K3SH (Pm-3m, #221); GGA-PBEsol; c44 10.37 GPa; Poisson's ratio νH in the Hill approximation 0.205; isotropic aggregate VP 4.338 km s⁻¹; transverse wave speed cT in a polycrystalline solid 2.643 km s⁻¹; elastic Debye temperature θD 297.4 K
In2GaAs2Sb (P-3m1, #164); PET-MAD-S 1.6 (machine-learned potential); c44 37.15 GPa; Poisson's ratio νH in the Hill approximation 0.357; isotropic aggregate VP 3.593 km s⁻¹; transverse wave speed cT in a polycrystalline solid 1.693 km s⁻¹; elastic Debye temperature θD 198.9 K
Mg3Y3PtSi2 (P-62m, #189); GGA-PBEsol; c44 75.87 GPa; Poisson's ratio νH in the Hill approximation 0.225; isotropic aggregate VP 5.453 km s⁻¹; transverse wave speed cT in a polycrystalline solid 3.250 km s⁻¹; elastic Debye temperature θD 389.4 K
MgHfAgZn (F-43m, #216); LDA; c44 72.52 GPa; Poisson's ratio νH in the Hill approximation 0.317; isotropic aggregate VP 4.360 km s⁻¹; transverse wave speed cT in a polycrystalline solid 2.257 km s⁻¹; elastic Debye temperature θD 292.9 K